Calculated properties

ωB97M-V/SMD//B3LYP-D4 run on 2nd intermediate of water cleaving the Si–Ge bond of Si(OH)F₂–GeH₃ (cluster model, SiGe) in aqueous solution, 3 further explicit waters, in pure water, associative path; at this point: with the bond broken and a new group on the center finished: q_IAO(central Si) = 2.06 e, IAO charge q(Ge) of the leaving atom = -0.30 e
rev-vdW-DF2 on r2SCAN+rVV10 geometries run on BPSG dielectric containing three boron and two phosphorus atoms per 14 silicon atoms (represented by Si₂₈B₆P₄O₇₅), one N2 molecule, at one cell's bottleneck, in a ring of 5 Si, 3 B, 2 P and 10 O atoms, centred 1.99 Å from the nearest atom of the undisturbed glass, closest contact N to B 2.56 Å (remark: not checked against measurements; the glass is a bond-switching model) finished: E_a for permeation (highest transition state on the easiest route through the glass vs. the free gas) = 1.14 eV, energy barrier for diffusion along the easiest path through the glass (highest point minus lowest-energy site) = 1.32 eV
HSE06 on r2SCAN geometries run on amorphous oxide with a metal composition of In:Ga:Zn = 2:1:3, O atom (bonded to 3 In and 1 Ga; to 2 In, 1 Ga and 1 Zn without the defect; 2.17 Å from the defect) at an O vacancy holding one H (charge -1; as H on metal; the missing O was bonded to 2 In and 1 Ga; nearest metals Ga at 2.0 Å, In at 2.4 Å, In at 2.4 Å, Zn at 3.1 Å and Ga at 3.1 Å) (remark: such values missed their lab check; a learned potential made the glass; it may ionize in a larger cell; metals trap two of the electrons, and in HSE06 such forms are almost never as stable as charge +1; includes a lasting rearrangement of the glass) finished: nuclear quadrupole coupling constant C_Q of ¹⁷O = -2.38 MHz
r²SCAN run on amorphous Ga-Zn-O with Ga:Zn = 2:1, hydroxyl's H at interstitial H (charge -1; with two electrons trapped on metals) (remark: such values missed their lab check, which had only other elements; a learned potential made the glass; some sites may ionize in a larger cell; some sites aren't minima in HSE06; most sites include a lasting rearrangement of the glass) finished: absolute ²H quadrupole coupling constant C_Q, averaged over 34 sites = 0.246 MHz, ²H nuclear quadrupole coupling constant C_Q (absolute value, minimum over 34 sites) = 0.168 MHz, largest absolute ²H quadrupole coupling constant C_Q among 34 sites = 0.313 MHz, ²H NQCC (C_Q) magnitude scatter (1σ, N = 34 sites) = 0.045 MHz, average of abs(C_Q) for hydrogen-2 over the 9 sites where the O it is bound to is bonded to 2 Ga = 0.259 MHz, average absolute value of C_Q(²H) across the 7 O–H sites whose O has 1 Ga and 1 Zn bonded neighbors = 0.277 MHz
HSE06 at r2SCAN's lattice run on GaN, fluorine-on-nitrogen substitution next to a beryllium-on-gallium substitution, charge -1, C1 but nearly Cs symmetry, local vibrational mode: the highest of 4 (remark: may lie within the host's longitudinal optical band) finished: harmonic frequency ω = 762 cm-1
optB88-vdW//rev-vdW-DF2 run on dissociation of adsorbed C2 into 2 C adatoms on Al/Ru-terminated RuAl(110) (remark: not checked against measurements) finished: reaction energy for separately adsorbed reactants and products = -0.63 eV
PBEsol on HSE06 geometries run on ferroelectric orthorhombic HfO₂, oxygen vacancy next to a titanium-on-hafnium substitution, charge +1, spin 1/2, on the O site with 4 Hf at a mean 2.18 Å, about C1 symmetry, nucleus: Ti with 6 O at 1.91 to 2.30 Å, part of the defect and with the most spin (remark: the electron may be partly the host's own) finished: site spin magnetisation (Voronoi-cell integration) = 0.730 electrons
rev-vdW-DF2 run on solid Nd(C5H4SiMe3)3 (C5H4SiMe3 has SMILES C[Si](C)(C)c1cc[cH-]c1), molecular crystal, space group Pbca, 8 formula units per primitive cell finished: Nd-C bond length (avg.) = 2.776 Å, smallest intermolecular C–H separation = 2.69 Å, shortest intermolecular d(H···H) = 2.20 Å, shortest intermolecular d(C···C) = 3.46 Å
r²SCAN run on AlSb [F-43m], (100) surface, 18.5 Å slab, relaxed in the 1×1 cell, cut between atomic planes 1.54 Å apart, with Al outermost on one side and Sb on the other, on the side cut with Sb outermost, for the Al atom 1.54 Å below the outermost atom (remark: the clean faces are a reconstruction, which may need heat to form; may depend on the slab's thickness) finished: outward relaxation relative to the bulk-terminated position = 0.02 Å, in-plane displacement from the bulk position = 0.00 Å, Bader charge = 1.66 e, d_min(Al-Sb) = 2.67 Å
r2SCAN+rVV10 run on a free-standing (101) film of 6 cation layers cut from tetragonal (P42/nmc) Hf0.5Zr0.5O2, indexed on a 3.6 × 3.6 × 5.2 Å cell, Hf and Zr in alternate planes, bare, doped with 1 La for Hf and 1 F for O per 45 Å² cell, dopants in the outermost cation layer (remark: not checked against measurements; the doped film is only metastable) finished: average change in bond vectors upon doping, cation layer 1 counted from the surface near the dopants = 0.38 Å, average change in bond vectors upon doping, cation layer 2 counted from the surface near the dopants = 0.12 Å, average change in bond vectors upon doping, cation layer 3 counted from the surface near the dopants = 0.05 Å, average change in bond vectors upon doping, cation layer 4 counted from the surface near the dopants = 0.02 Å, average change in bond vectors upon doping, cation layer 5 counted from the surface near the dopants = 0.01 Å, average change in bond vectors upon doping, cation layer 6 counted from the surface near the dopants = 0.01 Å
harmonic transition-state theory on rev-vdW-DF2 run on reaction HCOOH* + F* → HCOO* + HF* on Ir(211) precovered with 12.8 F per nm², 1.09 nm² cell (remark: this method missed its lab check on clean surfaces' barriers; the layer rearranges into a higher form than its reference, and a lower one may exist; an adsorbed state may be short-lived) finished: log10 of the reverse rate coefficient in s⁻¹ per surface site at 300 °C, for unit coverages of the reacting species = 6.9
r2SCAN+rVV10//rev-vdW-DF2 run on cyclo[C(CHCH₂)CHCHCHCH]* → cyclo[C(CHCH)CHCHCHCH]* + H* on the Ni/Si-terminated NiSi(010) surface (axes b < a < c) (remark: not checked against measurements) finished: reaction energy for separately adsorbed reactants and products = 0.39 eV
PBEsol on r2SCAN geometries run on WC [P6̄m2], interstitial zinc (Znᵢ) diffusion (remark: not checked against measurements) finished: barrier to migration parallel to the (001) plane = 2.81 eV, upper bound on the migration barrier for three-dimensional diffusion = 5.68 eV, highest saddle-point energy along the Zn diffusion path relative to bulk Zn = 10.16 eV
DD-r2SCAN run on low quartz (SiO₂), silver-on-silicon substitution, net spin 1 μB at charge -2 and 0 μB at charge -3, in a metastable form at charge -2 (remark: an unsure charge correction; one vibration describes it poorly; such values missed their lab check) finished: Huang–Rhys factor on the q = -2 potential energy surface, starting from the q = -3 structure = 100, effective mode energy in charge state -2, one-dimensional -2/-3 configuration coordinate = 16 meV, Huang–Rhys factor on the q = -3 potential energy surface, starting from the q = -2 structure = 47, effective mode energy in charge state -3, one-dimensional -2/-3 configuration coordinate = 26 meV, spectral width of the emission at T = 0 K (e⁻ capture, initial q = -2) = 0.49 eV, emission FWHM at 0 K for hole capture in charge state -3 = 0.51 eV
LAK on r2SCAN geometries run on amorphous oxide with a metal composition of In:Ga:Zn = 10:1:1, O atom (bonded to 3 In at 2.08 to 2.24 Å), defect-free, quenched sample 5 (remark: such values missed their lab check; a learned potential made the glass) finished: nuclear quadrupole coupling constant C_Q of ¹⁷O = 5.59 MHz
rev-vdW-DF2 run on clean Pt(111), ordered monolayer of the thiol C6H5F9S (R-SH → RS* + ½ H2, R = 1H,1H,2H,2H-perfluorohexyl), 3 molecules per nm², 1 per cell (remark: this kind of calculation missed its lab check; such tilts were far too large) finished: off-normal tilt of the molecular chains = 53 deg
rev-vdW-DF2 run on gaseous Lu(C11H24N3)(C5H5)2 (C11H24N3 has SMILES CC(C)[N-]C(=NC(C)(C)C)NC(C)C), from the crystal with space group Pbca, 8 formula units per primitive cell, hypothetical packing copied from the Yb analogue finished: electric dipole moment = 4.15 D, Lu-N bond length (avg.) = 2.254 Å, Lu-C bond length (avg.) = 2.606 Å
r2SCAN+rVV10//rev-vdW-DF2 run on the reaction Ni(tmeda)(CH3)Cl* → Ni(tmeda)Cl* + CH3* on Al-terminated Ni2Al3(10-11), tmeda: tetramethylethylenediamine (remark: the same calculation in rev-vdW-DF2 missed its lab check; a bond is so stretched that an adsorbate may be little more than its pieces) finished: activation energy from the adsorbed reactant = 0.37 eV
HSEsol run on ZnO, palladium-on-zinc substitution, in its lowest form at each charge (remark: not checked against measurements) finished: E(0/-) - E_VBM = 2.42 eV, pressure derivative of the (0/-1) level position above the valence-band maximum = 1 meV/GPa, rate of change with pressure of E_C − E_T for the (0/-1) level = 13 meV/GPa
r2SCAN ΔSCF on HSE06 geometries run on Si₄O₅N₂ on (001) silicon, added S atom (bonded to 2 Si at 2.10 to 2.12 Å with an angle of 95°; 4.0 Å into the amorphous Si4O5N2 from the interface) at an N dangling bond (backed by two Si) with S in place of the N (charge 0; 4.0 Å into the amorphous Si4O5N2 from the interface) in a stack (remark: atoms' shifts narrowly missed their lab check; one small model of the interface) finished: S 2p3/2 peak position in binding energy (zero at the Si VBM, one-point experimental calibration) = 162.13 eV
optB88-vdW//rev-vdW-DF2 run on reaction Ru(cymene)(chd)* → Ru(chd)* + cymene* on Ru(10-15) precovered with 5.9 CO per nm², 1.69 nm² cell, chd: 1,3-cyclohexadiene, cymene: p-cymene (remark: the same calculation in rev-vdW-DF2 missed its lab check on clean surfaces' barriers; an adsorbate's ring lies on the surface, and has nearly left its metal; the barrier may be too high, as the path starts above the reactants' lowest state; only an estimate, as no saddle converged) finished: activation energy from the adsorbed reactant = 1.51 eV
ωB97X-D3(BJ) run on gaseous W(CO)5(NH3)⁻, doublet, in loosely held pieces, anion of: amminepentacarbonyltungsten finished: q_Hirshfeld(W) = -0.04 e, Hirshfeld ρ_s(W) = 0.27
PBEsol run on isolated C adatom on Hf(0001) (remark: not checked against measurements; one such structure, met by chance) finished: ΔE_ads relative to the free atom, after incorporation into or rearrangement of the surface = -9.812 eV
PBEsol ΔSCF on HSE06 geometries run on Si₃N₄ on (111) silicon, N atom (bonded to 1 H at 1.01 Å and 2 Si at 1.67 to 1.72 Å; 5.7 Å from the defect's centre; 1.5 Å into the amorphous Si3N4 from the interface) at an N vacancy (charge 0; spin moment 1 μB; 1.2 Å into the amorphous Si3N4 from the interface) in a stack (remark: atoms' shifts narrowly missed their lab check; one small model of the interface) finished: initial-state (IS) core-level shift ΔE_IS of N 1s, with the mean binding energy inside the defect-free amorphous Si₃N₄ taken as zero = -0.01 eV, screening contribution to the N 1s binding-energy shift with respect to the average inside the a-Si₃N₄ without the defect = 0.06 eV
PBEsol ΔSCF on r2SCAN+rVV10 geometries run on hydroxylated (001) face of anatase-phase TiO₂ bearing 4.7 terminal OH groups per square nanometer, surface Ti atom (bonded to 6 O; 1.5 Å below the adsorbate-free surface's top heavy atom) beside the adsorbed product of the step O-Ti(OMe)3* + H2O → O-Ti(OH)(OMe)2* + MeOH (earlier: Ti(OMe)4 monomer binds at O-H and loses OMe as MeOH), coverage 0.78 per nm² (remark: its lab check passed, but had no case like this; the real surface's full reconstruction is left out; its calibration, in a metal, may not carry over; the product may have lower forms; less sure for a transition metal in a compound) finished: binding energy E_b of the titanium 2p3/2 level with respect to the vacuum level of the surface without adsorbates (calibrated to one measured line) = 463.06 eV
HISS run on an N vacancy near the interface of Si3N4 on GaN(1-100), 3.4 Å into the GaN from interface 2, at a site bonded to 4 Ga (remark: one site in one model; shallow levels aren't counted) finished: lowest-energy charge state with the Fermi level at the GaN valence band edge = 1 e, stable charge state at the CBM of GaN = -1 e
r2SCAN with semicore states run on amorphous In-Zn oxide (In:Zn = 1:2), O atom (bonded to 1 In and 3 Zn at 1.94 to 2.17 Å), defect-free, quenched sample 4 (remark: such values missed their lab check; a learned potential made the glass) finished: nuclear quadrupole coupling constant C_Q of ¹⁷O = 2.87 MHz
r2SCAN+rVV10 on r2SCAN geometries run on single Ir impurity atom in glassy SiOₓ with x = 1.75, charge 0, mean over cells' lowest sites (remark: not checked against measurements; the glass is a bond-switching model) finished: dissolution energy relative to bulk Ir = 2.96 eV, solution energy relative to a free Ir atom = -4.62 eV
HSE06 run on Si, substitutional potassium impurity, neutral, 1 unpaired electron, K relaxed off the site (remark: from a small supercell, whose images affect the defect strongly) finished: shortest K–Si distance among the neighbors of K and of its initial site = 2.89 Å, d(K–Si) for the 2nd closest Si neighboring K or its starting site = 2.90 Å, interatomic distance between K and the 3rd through 4th nearest of the silicon atoms neighboring it or its unrelaxed position = 3.06 Å
ωB97M-V//ωB97X-D3(BJ) run on gaseous VCl3(OtBu), name: (tert-butoxo)trichlorovanadium finished: energy of the optimised cation relative to the vertically ionised molecule = -0.46 eV, ΔE_relax (anion, neutral geometry → anion geometry) = -0.64 eV
r2SCAN+rVV10 run on wurtzite GaN co-doped with Mg (4.17% of cation sites) and Sn (4.17% of cation sites), stress-free, one quasi-random Ga44Mg2Sn2N48 cell, uniform polarization reversal through the layered hexagonal structure finished: mean anion displacement relative to the cations = 1.276 Å, average effective charge carried by an anion during switching = -2.97 e
harmonic transition-state theory on r2SCAN+rVV10//rev-vdW-DF2 run on the reaction Co(Me-amd)2* → Co(CH3NC(CH2)NCH3)(Me-amd)* + H* on Si-terminated CoSi2(111) precovered with 8.1 Cl per nm², 1.49 nm² cell, Me-amd: N,N'-dimethylacetamidinate (remark: the same calculation in rev-vdW-DF2 missed its lab check on clean surfaces' barriers; the surface itself rearranges; may be too fast, as any rise to the separated fragments isn't counted; may be bound too weakly, as this method favours another spin) finished: log10 of the reactive uptake coefficient at 300 °C, excluding site blocking by the layer = -14.3